Calculated properties

crystal	system	functional	remark	avg. phonon-defect scattering rate (ΔIFC only, f = 2 THz) [ns⁻¹]	avg. phonon-defect scattering rate (ΔIFC only, f = 3 THz) [ns⁻¹]	avg. phonon-defect scattering rate (ΔIFC only, f = 4 THz) [ns⁻¹]	avg. phonon-defect scattering rate (ΔIFC only, f = 6 THz) [ns⁻¹]	avg. phonon-defect scattering rate (ΔIFC only, f = 8 THz) [ns⁻¹]	avg. phonon-defect scattering rate (ΔIFC only, f = 12 THz) [ns⁻¹]
4H-CSi	substitutional Sc on the Si site, 4H, Si(k) site, q = -1, defect concentration 1×10²⁰ cm⁻³, free-carrier scattering neglected	r²SCAN + T-matrix and Boltzmann transport	this method missed its lab check on dopants that give free carriers; the defect's scattering is probably a little low	0.24	1.3	5.5	110	130	44